* diffusion of the interstitial O along the Σ5 (310)[001] symmetric tilt grain boundary in L12 Al3Sc: RPBE (remark: not checked against measurements) E_seg relative to the same defect in bulk Al3Sc (negative = bound) -0.81 eV
* diffusion of the Al self-interstitial along the coincidence interface of Al3Sc(111) with Ti-terminated TiN(111), commensurate 1:4 interface supercell, rotated 0°, TiN strained -3.4%/-3.4%: DFT (PBEsol) (remark: the same calculation in r2SCAN missed its lab check; an idealized interface) E_seg relative to the same defect in bulk Al3Sc (negative = bound) -0.62 eV
* diffusion of the Sc self-interstitial along the coincidence interface of Al3Sc(111) with Si-terminated 3C-SiC(111), matched at 4:13 surface cells, rotated by 13.9°, SiC strained by 4.1% and 4.1%: DFT (r2SCAN) (remark: this method missed its lab check; an idealized interface; the defect's lowest form includes an antisite, and might come apart) E_seg relative to the same defect in bulk Al3Sc (negative = bound) -2.45 eV